Calculated properties

Task: estimate the DFT (r2SCAN) result for tetragonal AuTi3Zn2 in P4/mmm.
Answer: per-atom electron population of the occupied Ti(3d) states 3.1, occupied Ti 3d band centre relative to E_F -1.45 eV, per-atom electron population of the occupied Au(5d) states 9.6, occupied Au 5d band centre relative to E_F -5.33 eV, per-atom electron population of the occupied Zn(3d) states 9.9 and occupied Zn 3d band centre relative to E_F -7.15 eV

Q: What does DFT (r2SCAN) give for orthorhombic NiSi2Zr3 in Pnma?
A: The CIELAB lightness L* is 75, the colour parameter a* is 3, the colour coordinate b* is 3 and the CIE 1976 a,b chroma is 4.

Q: What does DFT (r2SCAN) give for orthorhombic Fe5Pt6V in Cmmm?
A: The average atomic basin volume of vanadium from Bader analysis is 9.3 Å3, the average atomic basin volume of iron from Bader analysis is 10.2 Å3 and the average atomic basin volume of platinum from Bader analysis is 17.8 Å3.

Q: What does DFT (r2SCAN) give for orthorhombic C4Hf3Ti in Cmmm?
A: The Im ε_inter at ħω = 0.5 eV is 27, the Im ε_inter at ħω = 0.75 eV is 32, the Im ε_inter at ħω = 1 eV is 25, the Im ε_inter at ħω = 1.25 eV is 20, the Im ε_inter at ħω = 1.5 eV is 17 and the Im ε_inter at ħω = 2 eV is 15.

Q: What does r2SCAN+U give for trirutile-type NiO6Sb2?
A: The electron eff. mass (ab plane) is 0.30 mₑ and the m_e*[001] is 0.26 mₑ.

Q: What does r2SCAN+rVV10 give for triclinic C6H16N2O7P2Zn in P-1?
A: The elastic stiffness constant C11 is 84.3 GPa, the elastic stiffness constant C12 is 31.6 GPa, the elastic stiffness constant C13 is 26.7 GPa, the elastic stiffness constant C22 is 40.6 GPa, the elastic stiffness constant C23 is 13.7 GPa and the elastic stiffness constant C33 is 40.6 GPa.

Q: What does DFT (r2SCAN) give for tetragonal AlBaIn3 in I4mm?
A: The unscreened Drude plasma energy is 3.95 eV, the unscreened plasma energy (minimum over polarisation directions) is 2.50 eV, the energy of the lowest-lying plasmon is 10.80 eV, the solar absorptance of an opaque sample is 38 %, the T_lum (film thickness 10 nm) is 16 % and the energy width ΔE of the hyperbolic window is 0.21 eV.

Q: What does DFT (r2SCAN) give for tetragonal In3Pt4Sc in I4/mmm?
A: The theoretical E_gap with SO coupling is 0.00 eV.

Task: estimate the DFT (r2SCAN) result for Sr2Pd2ZnGa in Ibam.
Answer: unscreened Drude plasma energy 3.87 eV, unscreened plasma energy (minimum over polarisation directions) 1.83 eV, energy of the lowest-lying plasmon 9.80 eV, localised surface plasmon Q factor (−ε_1/ε_2) for 633 nm light 0.55, solar absorptance of an opaque sample 34 % and T_lum (film thickness 10 nm) 37 %

Q: What does r2SCAN + SOC give for tetragonal BaLi2Se4Si in I-42m?
A: The VB spin splitting is 0.00 meV, the linear-in-k valence-band spin-splitting parameter is 0.12 eV Å and the conduction-band spin splitting is 0.00 meV.

Q: What does DFT (r2SCAN) give for TbHSe in P-6m2?
A: The atomic volume is 16.8 Å^3/atom.

Task: estimate the DFT (r2SCAN) result for monoclinic O4SbTa in Pc.
Answer: average atomic basin volume of tantalum from Bader analysis 9.5 Å3, average atomic basin volume of antimony from Bader analysis 16.6 Å3 and average atomic basin volume of oxygen from Bader analysis 13.9 Å3

Q: What does DFT (r2SCAN) give for BaSrYBiO6 in P222?
A: The electron band mass is 0.59 mₑ.

Q: What does DFT (r2SCAN) give for tetragonal FeZnZr2 in P4/mmm?
A: The Im ε_inter at ħω = 3 eV is 18 and the Im ε_inter at ħω = 5 eV is 8.9.

Q: What does DFT (r2SCAN) give for orthorhombic CsIrO6U in Imma?
A: The magnitude of the Ir spin magnetic moment with spin-orbit coupling is 0.32 Bohr magnetons.

Q: What does r2SCAN+rVV10 give for tetragonal SbTa in P4/nmm?
A: The mean net atomic charge of Ta from Bader analysis is 0.63 e and the mean net atomic charge of Sb from Bader analysis is -0.63 e.